Calculated properties

When B3PAsSb (#156) (at 2 GPa) is calculated with GGA-PBEsol, the calculated E_g (direct) is 1.534 eV. When CdSnZn2Te4 (I-4) (+1.5% uniaxial strain along [001], other dimensions held) is calculated with evGW@r²SCAN, the calculated E_g (direct) is 2.067 eV. We ran M06-2X on Li2MgHgF6 (R3) (+2% uniaxial strain along [0001]) and found that its calculated E_g (direct) is 8.658 eV. When 1T-hafnium(IV) sulfide (+3% uniaxial strain along [1-100], other dimensions held) is calculated with HSE06+D3(BJ), the calculated E_g (direct) is 2.655 eV. We ran r²SCANh on K5H4Cl (#71) and found that its calculated E_g (direct) is 4.759 eV. In the lab, unstrained SiC (3C, F-43m) shows a smallest direct gap of 6.0 eV (298 K). We ran MGGAC on 15R-carborundum (#160) (+1.6% uniaxial strain along [11-20], other dimensions held) and found that its calculated E_g (direct) is 4.016 eV. We ran LDA (VWN) on MnAlSn (I4mm) and found that its calculated E_g (direct) is 0.416 eV. We ran HSE on NaHTe (P21/m) and found that its calculated E_g (direct) is 3.015 eV. When hydrogen chloride (#36) (at 1 GPa) is calculated with r²SCAN+D3(BJ), the calculated E_g (direct) is 6.508 eV. We ran ωB97X on half-Heusler PtTiGe and found that its calculated E_g (direct) is 6.800 eV. We ran TASK on CuBa2O2F (#166) and found that its calculated E_g (direct) is 3.162 eV. When lithium aluminum tetrafluoride (#65) is calculated with HSE12, the calculated E_g (direct) is 10.83 eV. When Hg4MgSTe4 (#44) (-3% uniaxial strain along [001]) is calculated with HSE, the calculated E_g (direct) is 0.366 eV, the strain energy is 2.190 meV atom⁻¹ and the uniaxial tensile stress (negative in compression) is -0.693 GPa. When BiAg5F8 (#12) is calculated with GGA-PBEsol, the calculated E_g (direct) is 1.375 eV. We ran HSE on Tl3Ca3SeS2Cl3 (#8) (+2% uniaxial strain along [100], other dimensions held) and found that its calculated E_g (direct) is 3.555 eV. When HgO (P3221) is calculated with B3PW91, the calculated E_g (direct) is 3.120 eV.